crystal & space group & system & method & remark & result \\
\hline
O4WZn2 & C2/c, No. 15 & - & MACE-MPA-0 (machine-learned potential) & without LO-TO splitting & highest zone-center phonon frequency 807 cm⁻¹ \\
Hf2Ru6Sc3Ta & Cmmm, No. 65 & - & HSE & - & density of states within about 0.4 eV of the Fermi level 0.264 states/eV per atom \\
CaCr2In4 & I4/mmm, No. 139 & - & r²SCAN & not the ground state & density of states within about 0.2 eV of the Fermi level 0.414 states/eV per atom; spin polarisation near the Fermi level -1.11 %; shear modulus (Hill average) 25.57 GPa; Young's modulus (Hill average) 66.05 GPa; elastic constant C11 100.2 GPa; elastic constant C12 40.17 GPa \\
Al2MnO6Ti & R3, No. 146 & -1% biaxial strain in the (0001) plane & PBEsol+DMFT & not the ground state & largest lasting moment of a d shell in the paramagnet 4.813 μB; largest instantaneous moment of a d shell 4.832 μB \\